DFT results

Experimentally, BaSiO3 (amorphous) has a refractive index of 1.646 (at 589 nm). With r²SCAN, of the electrons alone, at long wavelengths, we obtain for BaSiO3 [C2/c] a birefringence δ of 0.033 and a refractive index n of 1.642.
Calculations on a (530)-oriented MgZn$_{4}$S$_{5}$ surface [Cmc2$_{1}$, No. 36] with r2SCAN meta-GGA yield a specific surface energy of 0.5 J/m^2.
Calculations on CdSiN2 [Pna21] with derived from HSE06, and from the study of doping limits (r²SCAN, against HSE06's band edges) yield a doping-limit window width of 2.58 eV.
With HSE06 hybrid DFT, we obtain for SrBi$_{2}$Te$_{4}$ [R$\bar{3}$m, No. 166] a formation enthalpy of -0.7 eV per atom.
With r2SCAN meta-GGA, we obtain for a (10$\bar{1}$)-oriented Sc$_{3}$Sb$_{2}$Se surface [C2/m, No. 12] a specific surface energy of 0.5 J/m^2.
With HSE06 hybrid DFT, we obtain for PbYCuS$_{3}$ [Pnma, No. 62] a theoretical min. direct gap of 2.53 eV.
Calculations on a (211)-oriented Sc$_{2}$OsRh surface [Fm$\bar{3}$m, No. 225] with DFT (PBEsol) yield a specific surface energy of 2.4 J/m^2.
Calculations on a (100)-oriented tau4-FeAl$_{3}$Si$_{2}$ surface [Pbcn, No. 60] (nonmagnetic calculation) with DFT (PBEsol) yield a specific surface energy of 1.5 J/m^2.